formula & symmetry & theory & remark & highest phonon wavenumber at q = 0 (without LO–TO splitting) [cm⁻¹] \\
\hline
RbSnTe2S & P-1 & GGA-PBEsol & without LO-TO splitting & 330 \\
monoclinic BiClO2Sr & P21/m & MACE-MPA-0 (machine-learned potential) & without LO-TO splitting & 559 \\
trigonal C2Hf3NbSi2 & P3m1 & PET-OMat-S (machine-learned potential) & without LO-TO splitting & 601 \\
monoclinic InSeTl & C2/m & PET-OMat-S (machine-learned potential) & without LO-TO splitting & 125 \\
monoclinic NiPt3Ta & C2/c & EAM (force field) & without LO-TO splitting & 210 \\
rhombohedral ordered Cd0.8Hg0.2S0.4Se0.6 & R3m & Stillinger-Weber (force field) & without LO-TO splitting & 361 \\
rhombohedral AuBrCa2O2 & R-3m & GGA-PBEsol & without LO-TO splitting & 600 \\
monoclinic AgAuPd & C2 & EAM (force field) & without LO-TO splitting & 181 \\
tetragonal As4GaIn4N & I-4 & GGA-PBEsol & without LO-TO splitting & 476 \\
Ga2Al3As5 & Cm & PET-OMAD-S (machine-learned potential) & without LO-TO splitting & 356 \\
rhombohedral ordered Cd0.75Zn0.25S0.75Te0.25 & R3m & GGA-PBEsol & without LO-TO splitting & 275 \\
Cd2HgS2Te & I-4m2 & GGA-PBEsol & without LO-TO splitting & 259 \\
Sc2HfGe2 & P4/mbm & GGA-PBEsol & without LO-TO splitting & 270 \\
hexagonal NSc2Sn & P63/mmc & GGA-PBEsol & without LO-TO splitting & 488 \\
Fe8Pt & I4/mmm & PET-OMat-S (machine-learned potential) & without LO-TO splitting & 317 \\
Ir5InAl4 & P4/mmm & GGA-PBEsol & without LO-TO splitting & 444 \\
rhombohedral ordered CrTa0.5Nb0.5C2 & R-3m & SevenNet-0 (machine-learned potential) & without LO-TO splitting & 667 \\
orthorhombic CdMgSe3Zn & Imm2 & PET-OMat-S (machine-learned potential) & without LO-TO splitting & 295 \\
Fe6PtNi2 & C2/m & GGA-PBEsol & without LO-TO splitting & 289 \\
ScCuGa2 & Cmcm & PET-OMAD-S (machine-learned potential) & without LO-TO splitting & 250 \\
Y2ZrCo2 & Immm & GGA-PBEsol & without LO-TO splitting & 228 \\
orthorhombic Ni5V & Cmmm & PET-OMat-S (machine-learned potential) & without LO-TO splitting & 284 \\
hexagonal AuC2SbTi4 & P-6m2 & GGA-PBEsol & without LO-TO splitting & 618 \\
trigonal Cr2PdTe6 & P-31m & rVV10 & without LO-TO splitting & 217 \\